[GGA-PBEsol] Cu2Ti(010) surface (#63), 4.5 Å slab: surface energy per unit area = 1.82 J m⁻²
[r²SCAN] InScSr(100) surface (#129), 12.3 Å slab: surface energy per unit area = 0.93 J m⁻²
[GGA-PBEsol] Hf3N4Sc2(10-11) surface (#164), 10.8 Å slab: surface energy per unit area = 2.40 J m⁻²
[HSE] AuCu2NiSn2(100) surface (#12), 13.0 Å slab (remark: doubtful: it includes the strain energy of another functional's geometry): surface energy per unit area = 0.91 J m⁻²
[LDA] Co2Si3(0001) surface (#164), 9.3 Å slab (remark: doubtful: it includes the strain energy of another functional's geometry): surface energy per unit area = 1.85 J m⁻²
[TM] S4SnV(110) surface (#74), 9.8 Å slab (remark: doubtful: it includes the strain energy of another functional's geometry): surface energy per unit area = 0.31 J m⁻²
[PET-OMat-S (machine-learned potential)] Y3ScAl4 (P4/mmm), (110) surface, 4.9 Å film: surface energy per unit area = 1.02 J m⁻²
[PET-OMat-S (machine-learned potential)] Y2Rh2Au (P4/mbm), (100) surface, 10.7 Å film: surface energy per unit area = 1.33 J m⁻²
[GGA-PBEsol] aluminium oxide(010) surface (#15), 11.5 Å slab: surface energy per unit area = 1.67 J m⁻²; vs measured: Al2O3 (phase not stated): mean surface energy 0.905 J/m² (face)
[PET-OMAD-S (machine-learned potential)] AuBaGa(001) surface (#198), 13.8 Å slab: surface energy per unit area = 0.66 J m⁻²
[r²SCAN] MgCdSSe (Cm), (010) surface, 4.2 Å film: surface energy per unit area = 0.41 J m⁻²
[GGA-PBEsol] Ge2In4Sr3(110) surface (#12), 17.2 Å slab: surface energy per unit area = 0.71 J m⁻²